Sn3(BF4)F5 (P2_1/c)
functional: r2SCAN+rVV10
formation energy from the elements: -2.7 eV/atom

Ca2SF2 (P-3m1), calculated at 300 K
functional: r2SCAN
a-axis lattice thermal conductivity: 6.1 W m⁻¹ K⁻¹
b-axis lattice thermal conductivity: 6.1 W m⁻¹ K⁻¹
phonon thermal conductivity parallel to c: 7.7 W m⁻¹ K⁻¹

ScSnF7 (P2_1)
functional: r2SCAN
conduction-band Fröhlich electron–phonon coupling constant: 5.01
polaronic binding energy of a conduction electron: 304 meV
electron polaron effective mass: 4.3 m_0
Fröhlich coupling constant α for holes: 17.2
average LO phonon energy: 56 meV

Ba3V2Se3S4 (P63)
functional: r2SCAN+rVV10 and PBEsol+U
total (electronic + ionic) dielectric constant: 14